DFT results

According to GGA-PBEsol, AlInS3 quintuple layer of α-In2Se3 type (S-In-S-Al-S from the top) (the polar form is the one with its fourfold metal below, in a form with sixfold metals and the middle anion off-centre, on the polar form's lattice) (remark: not checked against measurements) has an energy relative to the polar form of 79.97 meV per 5-atom cell.